{"compound": "SbGaAl2N4", "space_group": "P3m1", "method": "revPBE", "DOS within ~0.2 eV of E_F [states/eV per atom]": 0.441}
{"compound": "monoclinic PtPd₃Si₄", "space_group": "Pm, No. 6", "method": "DFT (PBE)", "density [g cm⁻³]": 8.591, "avg. NN distance r_NN [Å]": 2.450, "a-axis lattice constant [Å]": 5.613, "b-axis length [Å]": 3.530, "length of lattice vector c [Å]": 6.113, "angle between the a and c axes of the conventional cell [deg]": 90.02}
{"compound": "W2Mo2SeTe7", "space_group": "P3m1", "system": "-3% biaxial strain in the (0001) plane, other dimensions held", "method": "rev-vdW-DF2", "mean in-plane normal stress in the tension-positive convention [GPa]": -5.688}
{"compound": "beta-tin-type InSb", "system": "+1% biaxial strain parallel to (001), zero out-of-plane strain", "method": "DFT (PBEsol)", "DOS within ~0.2 eV of E_F [states/eV per atom]": 0.414, "average Fermi velocity [10⁵ m/s]": 12.01, "ΔE vs. the undeformed cell [meV per atom]": 2.225, "mean in-plane normal stress in the tension-positive convention [GPa]": 1.242}